Simulation summary

## tetragonal EuNi2As2 [I4/mmm]
DFT-r2SCAN results
mass per unit volume: 8.26 g/cm³
decomposition energy (negative if stable): -24 meV/atom
E_coh: 4.24 eV atom⁻¹
density of states at the Fermi energy: 0.59 per eV per atom

## cubic perovskite AgMgF3
DFT-r2SCAN results
mass per unit volume: 5.25 g/cm³
decomposition energy (negative if stable): 15 meV/atom
E_coh: 4.20 eV atom⁻¹

## tetragonal ReCl4 [I4/mmm]
r²SCAN+rVV10 results
mass per unit volume: 4.71 g/cm³
E_coh: 3.27 eV atom⁻¹
density of states at the Fermi energy: 0.25 per eV per atom

## orthorhombic Ag2HgGeSe4 [Pmn21]
r²SCAN+rVV10 results
mass per unit volume: 6.42 g/cm³
decomposition energy (negative if stable): 15 meV/atom
E_coh: 2.97 eV atom⁻¹

## cubic ZrH [Fd-3m]
DFT-r2SCAN results
mass per unit volume: 6.04 g/cm³
decomposition energy (negative if stable): 133 meV/atom
E_coh: 4.37 eV atom⁻¹
density of states at the Fermi energy: 0.61 per eV per atom

## tetragonal NaFeP [P4/nmm]
DFT-r2SCAN results
mass per unit volume: 3.56 g/cm³
decomposition energy (negative if stable): -70 meV/atom
E_coh: 3.53 eV atom⁻¹

## hexagonal LaCd3P3 [P63/mmc]
DFT-r2SCAN results
mass per unit volume: 5.53 g/cm³
decomposition energy (negative if stable): -49 meV/atom
E_coh: 3.15 eV atom⁻¹

## rhombohedral Ba4ScWReO12 [R3m]
DFT-r2SCAN results
mass per unit volume: 7.17 g/cm³
E_coh: 6.20 eV atom⁻¹

## hexagonal Li2NiN [P6/mmm], spin polarization neglected
DFT-r2SCAN results
mass per unit volume: 3.36 g/cm³
E_coh: 3.53 eV atom⁻¹
density of states at the Fermi energy: 0.309 per eV per atom

## monoclinic MgBeSi2N4 [Pc]
DFT-PBE results
mass per unit volume: 3.13 g/cm³
decomposition energy (negative if stable): 42 meV/atom
E_coh: 5.56 eV atom⁻¹

## tetragonal Li2ZnSiO4 [I-42m]
DFT-r2SCAN results
mass per unit volume: 3.56 g/cm³
decomposition energy (negative if stable): 15 meV/atom
E_coh: 5.06 eV atom⁻¹

## monoclinic BiIr2SbS2 [P21]
r²SCAN+rVV10 results
mass per unit volume: 11.35 g/cm³
decomposition energy (negative if stable): 6 meV/atom
E_coh: 4.92 eV atom⁻¹